## CdPt2Ca2 (Immm), r2SCAN-optimized geometry with lattice parameters a < b < c
HSE06 + Boltzmann transport with a constant mean free path results
remark: not checked against measurements
transverse orbital magnetoresistance Δρ/ρ (averaged over three axes, with field times mean free path at 100 T nm): 0.74 %
transverse orbital magnetoresistance Δρ/ρ (averaged over three axes, with field times mean free path at 1000 T nm): 25 %
longitudinal orbital magnetoresistance Δρ/ρ (averaged over three axes, with field times mean free path at 100 T nm): 0.27 %
longitudinal orbital magnetoresistance Δρ/ρ (averaged over three axes, with field times mean free path at 1000 T nm): 7.4 %

## Na2Li5Sn4 (R-3m), r2SCAN structure
r²SCAN + Boltzmann transport with a constant mean free path results
remark: not checked against measurements
transverse orbital magnetoresistance Δρ/ρ (averaged over three axes, with field times mean free path at 100 T nm): 2.8 %
transverse orbital magnetoresistance Δρ/ρ (averaged over three axes, with field times mean free path at 1000 T nm): 120 %
longitudinal orbital magnetoresistance Δρ/ρ (averaged over three axes, with field times mean free path at 100 T nm): 0.98 %
longitudinal orbital magnetoresistance Δρ/ρ (averaged over three axes, with field times mean free path at 1000 T nm): 33 %